{"formula": "gas-phase reaction Sc(tfac)3 → Sc(tfac)2 + tfac", "case": "tfac: trifluoroacetylacetonato", "xc": "PBE0-D3(BJ)", "smallest Sc-O interatomic distance to the leaving ligand in the reactant [angstrom]": 2.088, "longest Sc-O bond length to the leaving ligand in the reactant [angstrom]": 2.092, "total Wiberg-Mayer bond order to the leaving ligand": 0.84, "q_Bader(LG), reactant (LG = leaving group) [e]": -0.75, "electronic dissociation energy to frozen fragments [kJ mol⁻¹]": 596}